Simulation summary

Sr4Ga2Al (R-3m, #166) | r2SCAN+SOC | energy of formation -0.3 eV per atom
B4AsP3 (P-43m, #215) | HSE (remark: doubtful: it includes the strain energy of another functional's geometry) | energy of mixing from BP and BAs in the F-43m structure 12.32 meV/atom
Ca2NiPtGa (Imm2), at 3 GPa | r²SCAN | volume 19 Å³ per atom
MgCdZnS3 (Imm2, #44) | PET-MAD-S 1.6 (machine-learned potential) (remark: without LO-TO splitting) | top optical phonon 372 cm⁻¹
IrCuIn4 (P4/mmm, #123) | GGA-PBEsol | theoretical band gap 0.0 eV
CsKMnF2Cl4 (I-4m2) | GGA-PBEsol (remark: doubtful) | hole mass (harmonic mean over directions) 1.377 m_e
Mg2SnGeN4 (I-4) | DFT-LDA | energy of formation -0.7 eV per atom
EuLa2O4I (P4/mmm, #123) | r²SCAN (remark: without LO-TO splitting) | top optical phonon 522 cm⁻¹
TiGeO4 (Cmmm, #65), -0.75% uniaxial deformation along [001] | DSH | theoretical smallest direct gap 3.767 eV
SrB2C2 (I4/mcm, #140) | SG4 (remark: doubtful: the gap is so narrow that the bands may be inverted) | mean electron mass 0.81 electron masses
SrErIr4 (F-43m, #216) | r²SCAN | lowest optical phonon at the zone centre (negative if imaginary) 57.41 cm⁻¹
InGaAl4N6 (Cm) | r²SCAN | static permittivity 9